Ga<sub>2</sub>CS (P3m1) by DFT (LDA) => directionally averaged hole effective mass (harmonic mean) 0.364 m₀, G<sub>VRH</sub> 60.89 GPa, Hill Young's modulus E<sub>H</sub> 152.0 GPa, elastic stiffness c11 232.4 GPa, elastic stiffness c12 69.25 GPa
CsAgCl<sub>2</sub> (P-3m1) by PW91 (remark: doubtful) => directionally averaged hole effective mass (harmonic mean) 1.683 m₀
Cd<sub>2</sub>Zn<sub>3</sub>S<sub>5</sub> (R3m), -3% biaxial strain in the (11-20) plane, other dimensions held by mBJ => directionally averaged hole effective mass (harmonic mean) 0.731 m₀
KYTi<sub>2</sub>O<sub>6</sub> (P4/mmm) by DFT (PBE) (remark: doubtful) => directionally averaged hole effective mass (harmonic mean) 1.162 m₀